DFT-r2SCAN run on amorphous InGaO_x (In/Ga = 1/2), Ga atom (bonded to 5 O; 3.05 Å from the defect) at an O vacancy holding two H (charge +2; as one H on metal and a hydroxyl; the missing O was bonded to 3 Ga; nearest metals Ga at 2.0 Å, Ga at 2.1 Å, Ga at 2.3 Å, Ga at 2.8 Å and Ga at 3.1 Å) (remark: such values missed their lab check; a learned potential made the glass) finished: ⁷¹Ga quadrupolar coupling constant C_Q = -10.9 MHz, electric field gradient asymmetry parameter = 0.73